DFT results

Formula	Space group	Theory	Result	observed
PdNiLu₂	No. 225	anisotropic Eliashberg theory in PBEsol	anisotropic Eliashberg T_c 0.0 K	-
SnZnPt	No. 216	r²SCAN	theoretical density 10.75 g cm⁻³; formation energy with respect to competing phases 8 meV/atom; crystal binding energy relative to isolated atoms 3.96 eV/atom; N(E_F) 0.36 per eV per atom	-
HgAuYb	No. 189	r²SCAN	total magnetic moment per atom 0.00 Bohr magnetons per atom	-
Sn₆SiO₈	No. 216	HSE06	E_form -1.54 eV/atom	-
Mg6PdGa2	P-62m	PBEsol	theoretical density 3.82 g cm⁻³; N(E_F) 0.39 per eV per atom	-
FeLaPO	No. 129	r²SCAN	atomic volume 17.2 Å^3/atom	-
BeCo₂Fe₂B₄	No. 71	r²SCAN	maximum local magnetic moment 2.21 μB; magnetisation μ_0M 0.00 T; absolute spin polarisation at the Fermi level 0.0 %; energy of the lowest non-ferromagnetic order relative to the ferromagnetic state -50.4 meV per magnetic atom	-
VO(OH)₂ (oxovanadium(IV) hydroxide)	No. 38	r2SCAN+D4	theoretical density 3.35 g cm⁻³; formation energy with respect to competing phases 9 meV/atom	VO(OH)2 (duttonite, C2/c): density 3.24 g/cm³